| compound | space group | functional | energy of formation [eV per atom] |
|---|---|---|---|
| YScO₂(O₂) | No. 2 | r²SCAN | -3.17 |
| NiB₈ | No. 2 | r²SCAN | 0.02 |
| MgPd₈Pt₇₁ | No. 83 | r²SCAN | -0.05 |
| BaWCu₂ | No. 164 | r²SCAN | 0.04 |
| VPdAu | No. 40 | r²SCAN | -0.26 |
| NbPd₃Te₃ | No. 11 | r²SCAN+rVV10 | -0.41 |
| InGaSe | Cmcm | r²SCAN+rVV10 | -0.31 |
| Sr3WCr2MnCu2 | P3m1 | r²SCAN | 0.49 |